DFT results

crystal; space group; case; theory; remark; result
ScSbSe₂Te; R3m, rhombohedral; +2.25% uniaxial strain along [1-100], other dimensions held; HSEsol; -; theoretical VBM–CBM gap 0.77 eV
CuAu-I ordered In₀.₅Ga₀.₅As; P-4m2, tetragonal; -; SCAN; doubtful: it includes the strain energy of another functional's geometry; relative total energy (Cm phase taken as zero) 6.29 meV atom⁻¹
In₄TeSeS₂; P3m1, trigonal; -; rVV10; -; volume 30.4 Å³ per atom
AlIn₂As₂Sb; P3m1, trigonal; -; PET-OMat-S (machine-learned potential); -; volume 29.6 Å³ per atom